Computed values

Pt3Si2 (#63), interstitial H / GGA-PBEsol / binding energy of an extra hydrogen atom to the host lattice -0.35 eV / V(host + one H atom) − V(host) 3.0 Å3 / change in total magnetic moment of the cell on adding one H atom 0.00 μB